First-principles data

Q: What does rev-vdW-DF2 give for TaI$_{2}$* dissociation to TaI* + I* over Al-precovered, Al-terminated Al$_{3}$Ta(110) (17.2 adatoms/nm²) (simulation cell of 1.4 nm² in the surface plane)?
A: The tantalum-iodine distance in the activated complex (bond being broken) is 3.77 Å, the rigid-slab imaginary frequency at the first-order saddle point, given as a positive number is 16 cm-1, the total net Bader charge of the adsorbed species in the TS geometry is -1.36 e and the change in forward activation energy on including zero-point energy is -0.01 eV.